Computed values

[a search for other structures (r2SCAN, from learned potentials' guesses)] MgZnS2 (Pna2_1): energy of the lowest competing structure found in a search relative to this crystal = 4 meV atom⁻¹
[a search for other structures (r2SCAN, from learned potentials' guesses)] Hg2ZnTe3 (Cc): energy of the lowest competing structure found in a search relative to this crystal = 0.0 meV atom⁻¹